DFT results

Compound  System  Functional  Remark  Binding energy relative to the solute's most stable bulk Mo site, negative when bound [eV]
O interstitial at the asymmetric Σ75 (3 -4 0)/(2 -11 10) grain boundary in bcc Mo (52.2°)  rank 58 among 142 sites, lowest MLIP energy first, solute density 0.67 nm⁻²  PBEsol  not checked against measurements; it moved off that site as it relaxed  -2.23